Simulation summary

crystal & case & method & remark & harmonic free energy of adsorption at 10 Pa (200 °C) [eV] & harmonic free energy of adsorption at 10 Pa (300 °C) [eV] & harmonic free energy of adsorption at 10 Pa (400 °C) [eV] \\
\hline
SiH3N(C(CH3)(NCH3))(CH3) adsorbed on Ru(10-15) & - & rev-vdW-DF2 & this method missed its lab check on binding energies & -3.11 & -2.77 & -2.42 \\
SiO adsorbed on the Al-terminated Al$_3$Ti(110) surface & - & optB88-vdW//rev-vdW-DF2 & the same calculation in rev-vdW-DF2 missed its lab check on binding energies; some starts fell apart, so it may be short-lived & -1.33 & -1.08 & -0.83 \\
SiBr$_3$I adsorbed on Si-terminated t-WSi$_2$(112) & - & optB88-vdW//rev-vdW-DF2 & the same calculation in rev-vdW-DF2 missed its lab check on binding energies; an adsorbate has partly split & 0.04 & 0.29 & 0.53 \\
SiCl$_2$ on Co/Si-terminated CoSi(100) & - & r2SCAN+rVV10//rev-vdW-DF2 & the same calculation in rev-vdW-DF2 missed its lab check on binding energies; the slab's lower magnetic state isn't used & -1.57 & -1.31 & -1.05 \\
O$_2$ on W(110) & - & r2SCAN+rVV10//rev-vdW-DF2 & the same calculation in rev-vdW-DF2 missed its lab check on binding energies; some starts fell apart, so it may be short-lived & -0.26 & -0.03 & 0.19 \\
CH$_3$CH(CH$_3$)NCH$_2$ adsorbed on the Si-terminated CoSi$_2$(111) surface & - & rev-vdW-DF2 & this method missed its lab check on binding energies & -0.06 & 0.24 & 0.52 \\
cyclo[CH2CH2CH2CH2CH2CH2] adsorbed on Al-terminated γ-TiAl(110) & - & r2SCAN+rVV10//rev-vdW-DF2 & the same calculation in rev-vdW-DF2 missed its lab check on binding energies; the slab's lower magnetic state isn't used & 0.72 & 0.93 & 1.14 \\
cod adsorbed on Pt(111) & cod: 1,5-cyclooctadiene & optB88-vdW//rev-vdW-DF2 & the same calculation in rev-vdW-DF2 missed its lab check on binding energies & -0.66 & -0.35 & -0.04 \\
CH3CN adsorbed on N/Ti-terminated TiN(100) & - & rev-vdW-DF2 & this method missed its lab check on binding energies & 0.43 & 0.64 & 0.86 \\
IrF$_6$ on Al/Ir-terminated IrAl(110) & - & rev-vdW-DF2 & this method missed its lab check on binding energies; the surface itself rearranges; some starts fell apart, so it may be short-lived & -2.90 & -2.64 & -2.38 \\
AlCpI2 adsorbed on Al-terminated Al3Ta(110) & - & rev-vdW-DF2 & this method missed its lab check on binding energies & -1.20 & -0.91 & -0.63 \\
SiH$_3$CH$_2$CHCH$_2$ on the Si-terminated IrSi(011) surface (axes b < a < c) & - & rev-vdW-DF2 & this method missed its lab check on binding energies; a pose with a barely broken bond is lower; some starts fell apart, so it may be short-lived & 0.17 & 0.46 & 0.74 \\
Al(N(CH$_3$)$_2$)2F adsorbed on the Al-terminated RuAl(100) surface & - & optB88-vdW//rev-vdW-DF2 & the same calculation in rev-vdW-DF2 missed its lab check on binding energies & -1.87 & -1.54 & -1.21 \\
HBr adsorbed on the Si-terminated Mo$_3$Si(110) surface & - & r2SCAN+rVV10//rev-vdW-DF2 & the same calculation in rev-vdW-DF2 missed its lab check on binding energies; some starts fell apart, so it may be short-lived & 0.65 & 0.86 & 1.07 \\
SiBr2Cl2 adsorbed on Si-terminated TaSi2(10-12) & - & optB88-vdW//rev-vdW-DF2 & the same calculation in rev-vdW-DF2 missed its lab check on binding energies & 0.71 & 0.97 & 1.22 \\
SiFI3(ads) on NbSi2(10-12) with Si termination & - & r2SCAN+rVV10//rev-vdW-DF2 & the same calculation in rev-vdW-DF2 missed its lab check on binding energies & 0.62 & 0.88 & 1.15 \\